First-principles data

PBEsol on HSE06 geometries run on diamond cubic silicon, platinum–arsenic complex (Pt_Si–As_Si), charge -1, spin 1, about C3v symmetry, nucleus: Si with 4 Si at 2.35 to 2.36 Å, 5.99 Å from the atom with the most spin, mean of 3 alike (remark: the ground state is unsure; sensitive to the k-mesh; rough, as it's sensitive to the k-mesh; the isotropic part lacks core polarization) finished: isotropic HFCC of ²⁹Si = -3.55 MHz, anisotropic ²⁹Si hyperfine constant b (A∥ = a + 2b) = -0.71 MHz
DD-PBE0 on HSE06 geometries run on beta-silicon nitride, carbon at an interstitial site (C_i), charge +3, spin 1/2, about Cs symmetry, nucleus: Si with 4 N at 1.67 to 1.89 Å and 1 C at 2.18 Å, 2.18 Å from the atom with the most spin, mean of 2 alike (remark: the isotropic part lacks core polarization) finished: isotropic HFCC of ²⁹Si = -10.9 MHz, anisotropic ²⁹Si hyperfine constant b (A∥ = a + 2b) = -0.60 MHz
r2SCAN on HSE06 geometries run on 4H-silicon carbide, hydrogen–vacancy complex (H_i–V_C), 4H polytype, charge 0, spin 1/2, on the quasi-cubic site of C, about Cs symmetry, nucleus: Si with 4 C at 1.88 to 1.91 Å, 6.25 Å from the atom with the most spin (remark: the isotropic part lacks core polarization) finished: isotropic HFCC of ²⁹Si = -18.3 MHz, anisotropic ²⁹Si hyperfine constant b (A∥ = a + 2b) = -2.10 MHz
DFT-HSE06 run on quartz (silicon dioxide) in P3221, iron-for-silicon substitution (Fe_Si), charge -1, spin 5/2, about C2 symmetry, nucleus: Si with 4 O at 1.58 to 1.63 Å, 3.15 Å from the atom with the most spin, mean of 2 alike (remark: the isotropic part lacks core polarization) finished: isotropic HFCC of ²⁹Si = -5.87 MHz, anisotropic ²⁹Si hyperfine constant b (A∥ = a + 2b) = -0.72 MHz